Simulation summary

Li2Ta3N5 in C2/m, (110) surface, 7.7 Å film / DFT-r2SCAN / electron affinity 2.81 eV
sodium antimony disulfide (NaSbS$_2$), (001)-oriented film, around 11 Å in thickness / DFT-PBEsol / electron affinity 4.25 eV
Sr2CaI6 in C2/m, sheet, 1 layer / DFT (LDA) / electron affinity 3.05 eV
(101)-oriented BaBiFS$_2$ surface in No. 129, film thickness 11.8 Å / HISS / electron affinity 3.82 eV
lutetia (Lu$_2$O$_3$) in No. 167, (10$\bar{1}$1) facet, film thickness 9.2 Å / HSE03 / electron affinity 1.97 eV; vs experiment: Lu2O3 (Ia-3): electron affinity = 2 eV
InAlSe2 in C2/c, (001) surface, 17.2 Å film / DFT-HSE06 / electron affinity 3.85 eV
Pb7S5Se2 in P-1, (100) surface, 8.2 Å film / DFT-PBEsol / electron affinity 3.72 eV
I$_6$Li$_2$Te in No. 148, ultrathin sheet, number of layers: 2 / PBEsol+D3(BJ) / electron affinity 4.23 eV
(010)-oriented BeSe$_2$Zn surface in No. 26, film thickness 13.2 Å / DFT-PBEsol / electron affinity 3.28 eV
(110)-oriented Br$_3$KSr surface in No. 63, film thickness 12.6 Å / DFT-HSE06 / electron affinity 2.17 eV
(110)-oriented CdS$_3$Zn$_2$ surface in No. 36, film thickness 5.8 Å / HSE06@PBE / electron affinity 3.41 eV
(001)-oriented scheelite gadolinium vanadate surface, film thickness 5.6 Å / HSE12s / electron affinity 3.50 eV
ordered GaSe$_{0.25}$S$_{0.75}$ in No. 12, ultrathin sheet, number of layers: 2 / vdW-DF3-opt1 / electron affinity 4.19 eV
(100)-oriented ordered CdS$_{0.4}$Se$_{0.6}$ surface in No. 44, film thickness 8.5 Å / DFT (LDA) / electron affinity 4.66 eV
Ga$_4$In$_2$Se$_3$Te$_3$ in No. 8, ultrathin sheet, number of layers: 2 / r2SCAN+D3(BJ) (remark: doubtful) / electron affinity 4.05 eV
(101)-oriented AsBaHMg surface in No. 129, film thickness 11.9 Å / BEEF-vdW / electron affinity 3.39 eV
InAlSbAs in P3m1, (11-20) surface, 13.0 Å film / N12 / electron affinity 3.84 eV
Sb$_2$SeTe$_2$ in No. 10, ultrathin sheet, number of layers: 3 / SG4 / electron affinity 4.50 eV
(100)-oriented Mg$_3$MnO$_4$ surface in No. 139, film thickness 8.5 Å / DFT-PBEsol (remark: not the ground state) / electron affinity 1.86 eV
(010)-oriented AlN$_2$Y surface in No. 33, film thickness 7.0 Å / DFT-PBEsol / electron affinity 1.96 eV
SnPtO4 in I41md, (110) surface, 6.9 Å film / DFT-HSE06 / electron affinity 6.26 eV
(11$\bar{2}$0)-oriented ordered Mg$_{0.4}$Cd$_{0.6}$Se$_{0.6}$Te$_{0.4}$ surface in No. 160, film thickness 8.8 Å / DFT (LDA) / electron affinity 4.32 eV
(11$\bar{2}$0)-oriented NiRuSi$_2$Ta$_2$ surface in No. 160, film thickness 10.2 Å / HISS / electron affinity 4.26 eV
(110)-oriented Te$_4$Ti surface in No. 124, film thickness 9.1 Å / r2SCAN+SOC / electron affinity 4.65 eV